Simulation summary

bare non-crystalline Al2O3, surface Al atom (bonded to 3 O, and to O of the adsorbate; 0.1 Å below the adsorbate-free surface's top heavy atom) beside reacted acetic acid (split into C2H3O2 (on Al) and H (on O)), surface coverage 0.90 nm⁻² by PBEsol ΔSCF on r2SCAN+rVV10 geometries (remark: one small patch, and a learned potential made the glass; its calibration, in a metal, may not carry over; other products may be lower) -> binding energy Eb of the aluminum 2p3/2 level with respect to the vacuum level of the surface without adsorbates (calibrated to one measured line) 79.64 eV